First-principles data

At the r²SCAN+rVV10 and r²SCAN level, Ca4Te3S [P2/c] shows a band center of the strongest IR absorption of 201 cm^-1, an integrated molar absorption coefficient of the strongest IR band of 539 km/mol, a total IR intensity of 2606 km/mol and a highest polar longitudinal optical phonon frequency of 265 cm^-1.
At the r²SCAN+U and HSE06 level, CrV(PO4)2F2 [P-1] shows a band center of the strongest IR absorption of 818 cm^-1, an integrated molar absorption coefficient of the strongest IR band of 5070 km/mol, a total IR intensity of 21358 km/mol and a highest polar longitudinal optical phonon frequency of 1243 cm^-1.
At the r²SCAN and HSE06 level, CuSn(PO4)2 [P21/m] shows a band center of the strongest IR absorption of 1079 cm^-1, an integrated molar absorption coefficient of the strongest IR band of 1864 km/mol, a total IR intensity of 8836 km/mol and a highest polar longitudinal optical phonon frequency of 1253 cm^-1.
According to r²SCAN+rVV10 and r²SCAN, Na2B2O4(OH)4·6H2O [P-1] has a band center of the strongest IR absorption of 3513 cm^-1, an integrated molar absorption coefficient of the strongest IR band of 5384 km/mol, a total IR intensity of 26504 km/mol and a highest polar longitudinal optical phonon frequency of 3728 cm^-1.
According to r²SCAN+rVV10 and r²SCAN, Rb4CdBr6 [R-3c] has a band center of the strongest IR absorption of 112 cm^-1, an integrated molar absorption coefficient of the strongest IR band of 213 km/mol, a total IR intensity of 668 km/mol and a highest polar longitudinal optical phonon frequency of 151 cm^-1.
According to r²SCAN, YAgSe2 [P-421m] has a band center of the strongest IR absorption of 147 cm^-1, an integrated molar absorption coefficient of the strongest IR band of 379 km/mol, a total IR intensity of 1194 km/mol and a highest polar longitudinal optical phonon frequency of 227 cm^-1.
At the r²SCAN+rVV10 and r²SCAN level, Ca3BiP [Pnma] shows a band center of the strongest IR absorption of 294 cm^-1, an integrated molar absorption coefficient of the strongest IR band of 460 km/mol, a total IR intensity of 2375 km/mol and a highest polar longitudinal optical phonon frequency of 345 cm^-1.
According to r²SCAN+rVV10 and r²SCAN, Al2BiP [I-42d] has a band center of the strongest IR absorption of 413 cm^-1, an integrated molar absorption coefficient of the strongest IR band of 716 km/mol, a total IR intensity of 1721 km/mol and a highest polar longitudinal optical phonon frequency of 445 cm^-1.